La2YIn9 (P4/mmm)
functional: r2SCAN
maximum ρλ over the transport axes: 14.7 ×10⁻¹⁶ Ω m²

Ca2IrAgC (P4/mmm)
functional: r2SCAN
ε′(633 nm): -0.81
imaginary permittivity ε″ at 633 nm: 6.1

Pd₂InSi (P2₁/c)
functional: r2SCAN
imaginary part of the dielectric constant due to interband transitions at 3 eV: 14
imaginary part of the dielectric constant due to interband transitions at 5 eV: 7.4

Ni9SiSb2 (P4/mmm)
functional: r2SCAN
average Bader charge of Ni: -0.12 e
average Bader charge of Si: 0.41 e
average Bader charge of Sb: 0.33 e

ScZrAu₂ (P4/mmm)
functional: r2SCAN
Sc 3d partial density of states at the Fermi level per eV per Sc atom: 0.65
Zr 4d partial density of states at the Fermi level per eV per Zr atom: 1.07
Au 5d partial density of states at the Fermi level per eV per Au atom: 0.10

In₂GeF₆ (Fm3̄m)
functional: r2SCAN+SOC
valence-band spin splitting: 0.00 meV
valence-band linear Rashba/Dresselhaus spin-splitting coefficient: 0.00 eV Å
spin-orbit-induced spin splitting in the conduction band: 0.00 meV
conduction-band spin-splitting coefficient α: 0.00 eV Å

CaBiO₂At (I4mm)
functional: r2SCAN
valence-band hole effective mass within the ab plane: 0.42 m_0

NaB₃O₃(OH)₄ (C2/c)
functional: r2SCAN
ΔE_f: -1.97 eV atom⁻¹